Simulation summary

## amorphous SiO2 surface carrying 4.1 × 10¹⁴ OH/cm², band of the symmetric N-C stretch of CH3 bonded to N (mixed with the rock of CH3 bonded to N; one mode per cell) at the reacting site before the step O-H* + O-SiMe2(NMe2)* → (O)2SiMe2* + HNMe2 (earlier: SiMe2(NMe2)2 binds at O-H and loses NMe2 as HNMe2), slab model with a cell area of 1.5 nm²
DFT (PBEsol) results
remark: one small patch, and a learned potential made the glass
average length of the bonds undergoing the stretching vibration: 1.467 Å

## Si(111), with one H on each top Si atom, band of the Si-H stretch of SiH bonded to three Si (the lower in wavenumber of 2 such; one mode per cell) at the reacting site after the step Si-H* + SiMe3(NMe2) → Si-SiMe3* + HNMe2, 1.2 nm² cell
rev-vdW-DF2 results
remark: the product may have lower forms
average length of the bonds undergoing the stretching vibration: 1.511 Å